formula & space group & system & theory & remark & result \\
\hline
m-zirconium(IV) oxide & - & Zr-site vanadium, total magnetization (μB): 1 for q = +2, 0 for q = +1 & HISS & the same atoms are lower as another defect; such values missed their lab check & Eem for electron capture at q = +2 (vertical, if radiative) 3.81 eV \\
wurtzite zinc monoxide & P6_3mc & N–H defect pair (N_O–H_i), total magnetization (μB): 1 for q = +3, 0 for q = +2 & HSE06 hybrid DFT & one charge is never the lowest (negative U); the pair isn't bound at some charges; such energies were too low in their lab check & Eem for electron capture at q = +3 (vertical, if radiative) 0.90 eV; vertical optical transition energy for hole ionization at q = +3 1.65 eV \\
α-quartz germanium(IV) oxide & - & O-site vacancy (V_O), total magnetic moment 1 μB for q = +1 and 0 μB for q = 0, metastable configuration at q = +1 & HISS & one charge is never the lowest (negative U); such values missed their lab check & Eem for electron capture at q = +1 (vertical, if radiative) 3.06 eV; vertical excitation energy from the defect level to the CBM, initial charge state 0 6.57 eV; vertical transition energy for radiative hole capture, initial charge state 0 0.34 eV; vertical optical transition energy for hole ionization at q = +1 3.85 eV \\
wurtzite gallium mononitride & P6_3mc & Mg–vacancy defect pair (Mg_Ga–V_Ga), total magnetization (μB): 3 for q = -1, 2 for q = -2 & HISS & the spin is unsure; the pair isn't bound at some charges; such values missed their lab check & Eem for electron capture at q = -1 (vertical, if radiative) 1.23 eV; vertical excitation energy from the defect level to the CBM, initial charge state -2 2.64 eV; vertical transition energy for radiative hole capture, initial charge state -2 1.42 eV; vertical optical transition energy for hole ionization at q = -1 2.82 eV \\
rutile titanium(IV) oxide & P4_2/mnm & Ti-site Tc (Tc_Ti), total magnetization (μB): 2 for q = +1, 3 for q = 0 & HISS & depends on the cell's size; such values missed their lab check & Eem for electron capture at q = +1 (vertical, if radiative) 1.43 eV; vertical excitation energy from the defect level to the CBM, initial charge state 0 3.52 eV \\
4H-carborundum & - & Al–Al defect pair (Al_Si–Al_Si), Si(k) and Si(k) sites, total magnetization 2 μ_B (q = 0) and 1 μ_B (q = -1), metastable structure at q = -1 & HSE06 hybrid DFT & the spin is unsure; such energies were too low in their lab check & Eem for electron capture at q = 0 (vertical, if radiative) 2.88 eV; vertical optical transition energy for hole ionization at q = 0 0.26 eV \\
2H-moly disulfide & P6_3/mmc & S-site vacancy (V_S), total magnetization (μB): 0 for q = 0, 1 for q = -1 & HISS & may be a broken-symmetry spin state; such values missed their lab check & Eem for electron capture at q = 0 (vertical, if radiative) 0.66 eV; vertical excitation energy from the defect level to the CBM, initial charge state -1 0.95 eV; vertical transition energy for radiative hole capture, initial charge state -1 0.37 eV; vertical optical transition energy for hole ionization at q = 0 0.66 eV \\
wurtzite AlN & P63mc & Os on Al's site, net spin 2 μB at charge +3 and 1 μB at charge +2 & DD-r2SCAN & such values missed their lab check & Eem for electron capture at q = +3 (vertical, if radiative) 4.95 eV; vertical excitation energy from the defect level to the CBM, initial charge state +2 6.41 eV; vertical transition energy for radiative hole capture, initial charge state +2 0.24 eV; vertical optical transition energy for hole ionization at q = +3 1.70 eV \\
HfZrO4 & Pc & Ta on Hf's site next to interstitial H, net spin 0 μB at charge 0 and 1 μB at charge -1, in a metastable form at charge -1 & r2SCAN meta-GGA & the host also self-traps holes; such energies were too low in their lab check & vertical transition energy for radiative hole capture, initial charge state -1 3.29 eV \\
bixbyite diindium trioxide & Ia-3 & In-site Tc (Tc_In), 6-coordinate In site, mean In–O bond length 2.19 Å, spin-only moments 1 μB (charge +3) and 2 μB (charge +2) & DD-r2SCAN & such values missed their lab check & Eem for electron capture at q = +3 (vertical, if radiative) 1.38 eV; vertical excitation energy from the defect level to the CBM, initial charge state +2 3.46 eV \\
carbon & Fd-3m & Ge–Mg defect pair (Ge_C–Mg_C), total magnetization (μB): 1 for q = -1, 0 for q = -2 & DD-r2SCAN & it has rearranged away from the named sites; the pair isn't bound at some charges; such values missed their lab check & Eem for electron capture at q = -1 (vertical, if radiative) 0.07 eV; vertical excitation energy from the defect level to the CBM, initial charge state -2 0.89 eV; vertical transition energy for radiative hole capture, initial charge state -2 4.70 eV; vertical optical transition energy for hole ionization at q = -1 5.51 eV \\
diamond cubic elemental silicon & Fd-3m & Ga–Fe defect pair (Ga_Si–Fe_i), total magnetization (μB): 4 for q = +1, 3 for q = 0 & HSE06 hybrid DFT & such energies were too low in their lab check & Eem for electron capture at q = +1 (vertical, if radiative) 0.82 eV; vertical excitation energy from the defect level to the CBM, initial charge state 0 0.98 eV; vertical transition energy for radiative hole capture, initial charge state 0 0.16 eV; vertical optical transition energy for hole ionization at q = +1 0.32 eV \\